formula  symmetry  functional  result
Eu3U2O10  C2/m  DFT-r2SCAN  closest U–O contact distance 2.11 Å; closest Eu–O contact distance 2.37 Å
dysprosium vanadium oxide Dy₅V₂O₁₂  P-1, no. 2  r²SCAN+U  closest V–O contact distance 1.79 Å; closest Dy–O contact distance 2.27 Å
Yb-Cu-Sn compound Yb₅CuSn₃  P6₃/mcm, no. 193  DFT-r2SCAN  closest Yb–Cu contact distance 2.87 Å; closest Yb–Sn contact distance 3.16 Å
Mg-Ir-In compound Mg₈Ir₂In  C2/m, no. 12  DFT-r2SCAN  closest Mg–Ir contact distance 2.58 Å; closest Mg–In contact distance 3.02 Å
LiGa  Fd-3m  DFT-r2SCAN  shortest Ga–Ga bond length 2.67 Å; shortest Li–Li bond length 2.67 Å
La-Pd-Bi compound LaPd₈Bi₂  Immm, no. 71  DFT-r2SCAN  shortest Pd–Pd bond length 2.51 Å; closest La–Pd contact distance 2.75 Å; closest Pd–Bi contact distance 2.85 Å
ordered Cs₀.₅K₀.₅NO₃  C2/c, no. 15  DFT-r2SCAN  closest N–O contact distance 1.25 Å; closest K–O contact distance 2.73 Å; closest Cs–O contact distance 3.10 Å
barium palladium indium silicide BaPdIn₂Si  I4mm, no. 107  DFT-r2SCAN  closest Pd–Si contact distance 2.42 Å; closest Pd–In contact distance 2.76 Å; closest Ba–Si contact distance 3.43 Å
manganese chromate (MnCrO₄)  P2₁/c, no. 14  r²SCAN+U  closest Cr–O contact distance 1.62 Å; closest Mn–O contact distance 2.09 Å
Sc-Ag-Ga compound Sc₆AgGa₃  P2₁/m, no. 11  DFT-r2SCAN  closest Sc–Ga contact distance 2.75 Å; closest Sc–Ag contact distance 2.76 Å; shortest Sc–Sc bond length 2.96 Å
bismuth nickel indium oxide Bi₂NiInO₆  Pc, no. 7  r²SCAN+U  closest Ni–O contact distance 2.06 Å; closest In–O contact distance 2.16 Å; closest Bi–O contact distance 2.17 Å
scandium zinc nitride Sc₃Zn₃N  Fd-3m, no. 227  DFT-r2SCAN  closest Sc–N contact distance 2.25 Å; shortest Zn–Zn bond length 2.57 Å
C₇H₄FeN₃O₂S₂  P-1, no. 2  r²SCAN+rVV10  closest C–H contact distance 1.08 Å; closest O–N contact distance 1.16 Å; closest C–N contact distance 1.33 Å; shortest C–C bond length 1.38 Å; closest Fe–N contact distance 1.67 Å; closest C–S contact distance 1.72 Å
Y-Rh-Pd compound Y₄RhPd₃  Pmm2, no. 25  DFT-r2SCAN  closest Y–Rh contact distance 2.78 Å; shortest Pd–Pd bond length 2.86 Å; closest Y–Pd contact distance 2.90 Å
Ti-Mn-Pd compound Ti₈MnPd₃  P4/mmm, no. 123  DFT-r2SCAN  closest Ti–Mn contact distance 2.66 Å; closest Ti–Pd contact distance 2.73 Å
Sc2ZrCo5B2  P4/mbm  DFT-r2SCAN  closest Co–B contact distance 2.08 Å; closest Sc–B contact distance 2.62 Å; closest Zr–Co contact distance 2.63 Å